Li$_{15}$Cu$_{8}$Si$_{8}$ in #160 by r2SCAN → heat of formation -0.27 eV atom⁻¹
CsHg2Cl5 in P31m by r²SCAN, of the electrons alone, at long wavelengths → birefringence Δn 0.010, refractive index 1.805
BaAuSi in #187 by r2SCAN → total magnetic moment per atom 0.00 μB/atom
V$_{3}$O$_{6}$(PO$_{4}$) in #81 by r²SCAN+rVV10 → total magnetic moment per atom 0.00 μB/atom
Ba$_{2}$PtGa in #38 by PBE → heat of formation -0.61 eV atom⁻¹
Na$_{3}$AgO$_{2}$ in #72 by r2SCAN → r2SCAN coherence fraction κ$_{C}$/(κ$_{P}$ + κ$_{C}$) at 300 K 8 %, κ$_{ph}$ anisotropy ratio (max/min, 300 K, r2SCAN-BTE) 1.31, smallest principal value of the lattice thermal conductivity tensor at 300 K from the Boltzmann transport equation with r²SCAN 3.61 W/m·K, r2SCAN average phonon linewidth-to-frequency ratio at 300 K 3.5 %, LTC in the direction of easiest heat flow at 300 K from the phonon Boltzmann equation at the r2SCAN level 4.71 W/m·K, phonon MFP at 50% of cumulative κ$_{L}$ at 300 K from the Boltzmann transport equation with r2SCAN 25.4 nm
beta-beryllium monoxide, temperature: 300, bands: hse06, carriers: holes, doping: 19 by AMSET (r²SCAN's bands fitted to HSE06's, with spin-orbit coupling) → AMSET-predicted Seebeck coefficient α at n$_{h}$ = 10¹⁹ cm⁻³ and T = 300 K 464 uV/K
La$_{2}$Al$_{2}$I in #194 by r²SCAN+rVV10 → D$_{calc}$ 5.19 g cm⁻³, energy above the convex hull of competing phases -47 meV per atom, cohesive energy E$_{c}$ 4.41 eV atom⁻¹, total DOS at the Fermi energy 0.36 per eV per atom
Li$_{12}$Cu$_{5}$Cl$_{9}$ in #38 by rev-vdW-DF2 → D$_{calc}$ 2.91 g cm⁻³, total DOS at the Fermi energy 0.10 per eV per atom
KPO$_{3}$ (potassium metaphosphate) in #160 by HSE06 → calculated electronic band gap 5.06 eV
NaCaBi in #62 by r2SCAN → high-frequency dielectric constant ε$_{∞}$ (r2SCAN) 9.83
CsRa$_{2}$LuS$_{4}$ in #65 by r²SCAN+rVV10 → minimum optical vibrational frequency 43 cm⁻¹, highest vibrational frequency 269 cm⁻¹
In2SiF6 in C2/m by r²SCAN+rVV10 → D$_{calc}$ 4.58 g cm⁻³, energy above the convex hull of competing phases 8 meV per atom, cohesive energy E$_{c}$ 4.49 eV atom⁻¹
Al$_{2}$BP$_{3}$O$_{12}$ in #5 by r2SCAN → D$_{calc}$ 2.10 g cm⁻³, cohesive energy E$_{c}$ 5.90 eV atom⁻¹
TlZrS$_{2}$ in #166 by PBEsol → heat of formation -1.21 eV atom⁻¹
CuCdSb in F-43m by r²SCAN, for the best-conducting or the mean polarisation → lowest plasmon resonance energy (max-conductivity or avg. polarization) 11.89 eV